Calculated properties

When Ca_Tl (q = 0) in cubic TlCa₃N (space group Pm3̄m, No. 221) (40-atom cell, from the pure elements) is calculated with r2SCAN (remark: doubtful), the E_f is 1.87 eV.

When a (001)-oriented surface of orthorhombic AuPd₂La (space group Pmma, No. 51) (6.8 Å film) is calculated with HSE06, the calculated band-gap energy is 0.00 eV.

When V_Bi (q = 0) in rhombohedral InBiF₆ (space group R3̄, No. 148) (32-atom cell) is calculated with r2SCAN, the average nearest-neighbor outward relaxation at the defect site is 0.446 Å and the largest host-atom relaxation distance is 0.547 Å.

We ran HSE06 on a (100)-oriented surface of tetragonal NiMnCaP₂ (space group I4̄m2, No. 119) (7.5 Å film) (remark: doubtful) and found that its workfunction is 3.94 eV.

We ran PBEsol on Sb_Cr in tetragonal Al₂GaCr (space group I4/mmm, No. 139) (1 in 8) and found that its electronic DOS in a window of about ±0.4 eV centered on the Fermi energy is 0.413 states/eV per atom, its DOS spin polarization near E_F is 3.06 %, its net spin magnetic moment per cell is 2.003 μ_B and its max. atomic spin moment m_s is 2.140 μ_B.

We ran MS-PBEl on Ba7LaBi2Se4 (space group P1) (far pair) and found that its electronic DOS in a window of about ±0.4 eV centered on the Fermi energy is 0.695 states/eV per atom.

When Pd_Ag (next to 2 Ag, 6 Al, 2 Mo and 2 Nb) in orthorhombic Al₄Ag₂MoNb (space group Pmm2, No. 25) (1 in 8) is calculated with optPBE-vdW, the electronic DOS in a window of about ±0.4 eV centered on the Fermi energy is 0.661 states/eV per atom.

When Ag_Li in orthorhombic LiH₂AsOF₆ (space group Imma, No. 74) (1 in 4) is calculated with DD-RSH-CAM, the calculated largest eigenvalue gap in the neighborhood of the Fermi level is 9.779 eV and the calculated energy separation between the highest filled and lowest empty states is 9.779 eV.

We ran vdW-DF on K_Ba in tetragonal GaSrBa₂ (space group P4/mmm, No. 123) (1 in 16) (remark: doubtful: it includes the strain energy of another functional's geometry) and found that its substitutional energy is 0.54 eV.

When Sb_Sc in scheelite scandium vanadate (1 in 4) is calculated with OFR2 (remark: doubtful: it includes the strain energy of another functional's geometry), the substitutional energy is 6.57 eV.

We ran r2SCAN on the (010) surface of YSc5P6 (space group C2/m) (16.9 Å film) and found that its surface energy σ is 1.68 J/m2.

We ran PBEsol on Sb_In (q = 0) in trigonal InAgAu₂Sb (space group P3m1, No. 156) (30-atom cell, from the pure elements) and found that its E_f is 0.43 eV.

We ran PET-MAD-S 1.6 (machine-learned potential) on tetragonal ZnCuMg₆ (space group I4/mmm, No. 139) and found that its B_0 is 44 GPa.

We ran HSE06 on a (010)-oriented surface of monoclinic CuYBaSe₃ (space group P2₁/m, No. 11) (8.2 Å film) and found that its IP is 5.31 eV.

When trigonal Al₃IrHf₃Si₂ (space group P31m, No. 157) is calculated with PBEsol, the electronic DOS in a window of about ±0.4 eV centered on the Fermi energy is 0.574 states/eV per atom.

When tetragonal MoKCs₂BrCl₅ (space group I4mm, No. 107) is calculated with LDA, the net spin moment is 0.30 μ_B/atom.